First-principles data

| compound | space group | system | functional | remark | result | experiment |
|---|---|---|---|---|---|---|
| bcc Fe | Im-3m, No. 229 | - | DFT (PBE) | - | average DOS within approximately ±0.2 eV of the Fermi level 0.969 states/eV per atom; average v_F 3.975 10⁵ m/s; spin polarisation of the electronic states near the Fermi level 46.42 %; Hill-averaged shear modulus G_H 85.07 GPa; Young's modulus (Voigt–Reuss–Hill average) 222.1 GPa; C11 279.4 GPa | shear modulus = 84 GPa (α, bcc), Young's modulus = 206 GPa (commercially pure), C11 = 233 GPa (single crystal, 293 K) |
| Ti | P6/mmm, No. 191 | - | DFT (PBE) | - | average DOS within approximately ±0.2 eV of the Fermi level 0.965 states/eV per atom | - |
| Pd5InAs | P4/mmm | +1.5% biaxial strain in the (001) plane | DFT (PBEsol) | - | average DOS within approximately ±0.2 eV of the Fermi level 0.169 states/eV per atom; strain-induced change in total energy 4.971 meV/atom; average of the two in-plane principal stresses (tension taken as positive) 3.459 GPa | - |
| SrGaAl2Si | P-3m1, No. 164 | - | PBEsol+D3(BJ) | - | average DOS within approximately ±0.2 eV of the Fermi level 0.300 states/eV per atom | - |
| TiMoN2 | P63/mmc, No. 194 | +2% biaxial strain in the (0001) plane, other dimensions held | PBE+rVV10L | - | average DOS within approximately ±0.2 eV of the Fermi level 0.450 states/eV per atom | - |
| bcc Mo | - | at 3 GPa | DFT (r2SCAN) | - | average DOS within approximately ±0.2 eV of the Fermi level 0.573 states/eV per atom; average v_F 8.329 10⁵ m/s | - |
| TiMoRu6 | P-6m2, No. 187 | +0.8% biaxial strain in the (11-20) plane | DFT (PBEsol) | - | average DOS within approximately ±0.2 eV of the Fermi level 1.277 states/eV per atom; strain-induced change in total energy 2.348 meV/atom; average of the two in-plane principal stresses (tension taken as positive) 3.721 GPa | - |
| HfZrTiN3 | Imm2, No. 44 | - | TPSS | - | average DOS within approximately ±0.2 eV of the Fermi level 0.375 states/eV per atom | - |
| TaNbMo3 | Cm, No. 8 | -1% uniaxial strain along [010] | rev-vdW-DF2 | - | average DOS within approximately ±0.2 eV of the Fermi level 0.533 states/eV per atom; strain-induced change in total energy 1.662 meV/atom; uniaxial normal stress (compression negative) -3.366 GPa | - |
| Ir2Pd | I4/mmm, No. 139 | -3% uniaxial strain along [001] | SCAN | - | average DOS within approximately ±0.2 eV of the Fermi level 1.114 states/eV per atom | - |
| ZrTi2N3 | P-3m1, No. 164 | +1.5% biaxial strain in the (0001) plane | DFT (PBEsol) | - | average DOS within approximately ±0.2 eV of the Fermi level 0.368 states/eV per atom; strain-induced change in total energy 6.585 meV/atom; average of the two in-plane principal stresses (tension taken as positive) 7.064 GPa | - |
| gamma-ZrH | - | at 6 GPa | DFT-LDA | - | average DOS within approximately ±0.2 eV of the Fermi level 0.507 states/eV per atom; average v_F 3.902 10⁵ m/s | - |
| Ni2AuSn | P4/mmm | +3.6% biaxial strain in the (001) plane | DFT (r2SCAN) | - | average DOS within approximately ±0.2 eV of the Fermi level 0.471 states/eV per atom; average v_F 4.509 10⁵ m/s; strain-induced change in total energy 9.457 meV/atom; average of the two in-plane principal stresses (tension taken as positive) 2.789 GPa | - |
| Fe2PtPd3Ni2 | Pmm2 | +1.6% biaxial strain in the (001) plane | DFT (PBEsol) | - | average DOS within approximately ±0.2 eV of the Fermi level 0.871 states/eV per atom; spin polarisation of the electronic states near the Fermi level -58.24 %; highest spin magnetic moment among all atomic sites 3.147 μ_B; strain-induced change in total energy 4.946 meV/atom; average of the two in-plane principal stresses (tension taken as positive) 3.755 GPa | - |
| HfPtSe2Te2 | P2/m | - | PBE+D3(BJ) | - | average DOS within approximately ±0.2 eV of the Fermi level 0.292 states/eV per atom; Hill-averaged shear modulus G_H 14.88 GPa; Young's modulus (Voigt–Reuss–Hill average) 38.20 GPa; Poisson's ratio from the Hill-averaged bulk and shear moduli 0.284 | - |
| Li6NSb | P-6m2, No. 187 | - | DFT-LDA | - | average DOS within approximately ±0.2 eV of the Fermi level 0.033 states/eV per atom | - |
| CoFe3 | P4/mmm, No. 123 | +1.5% biaxial strain in the (001) plane, other dimensions held | DFT (PBE) | - | average DOS within approximately ±0.2 eV of the Fermi level 0.588 states/eV per atom; average v_F 3.403 10⁵ m/s; spin polarisation of the electronic states near the Fermi level -5.40 %; highest spin magnetic moment among all atomic sites 2.629 μ_B | - |
| ordered In0.5Al0.5As | Amm2, No. 38 | on the lattice of InAlSb2 | DFT (r2SCAN) | - | average DOS within approximately ±0.2 eV of the Fermi level 0.415 states/eV per atom; average v_F 6.083 10⁵ m/s | - |
| Ti3VSi3Ge | Pm, No. 6 | - | DFT (r2SCAN) | - | average DOS within approximately ±0.2 eV of the Fermi level 0.579 states/eV per atom | - |
| AlB2-type ZrB2 | - | +3.6% uniaxial strain along [11-20] | DFT (r2SCAN) | - | average DOS within approximately ±0.2 eV of the Fermi level 0.104 states/eV per atom; strain-induced change in total energy 20.93 meV/atom; uniaxial normal stress (compression negative) 17.69 GPa | - |
| SnCd2SeTe2 | P-3m1, No. 164 | on the lattice of SnGe2SeTe2 | TPSS | - | average DOS within approximately ±0.2 eV of the Fermi level 0.157 states/eV per atom | - |
| NbRu2Al | Fm-3m | - | DFT-LDA | - | average DOS within approximately ±0.2 eV of the Fermi level 0.088 states/eV per atom | - |
| ordered InTe0.5S0.5 | R-3m, No. 166 | at 1 GPa | DFT (PBEsol) | - | average DOS within approximately ±0.2 eV of the Fermi level 0.458 states/eV per atom; average v_F 7.688 10⁵ m/s | - |
| rock-salt InN | Fm-3m | +1.6% biaxial strain in the (001) plane | RPBE | doubtful | average DOS within approximately ±0.2 eV of the Fermi level 0.033 states/eV per atom | - |